Simulation summary

InGa2PBi2 (I-4m2) by PBEsol → near-Fermi-level density of states (DOS, window half-width ≈ 0.2 eV) 0.158 states/eV per atom, modulus of rigidity (Hill average) 19.21 GPa, E_Hill 50.83 GPa, C11 73.78 GPa, C12 31.59 GPa, C13 37.62 GPa
CdMgSe2 (P4/mmm) by LDA (VWN) → near-Fermi-level density of states (DOS, window half-width ≈ 0.2 eV) 0.183 states/eV per atom, average Fermi velocity 3.465 10⁵ m/s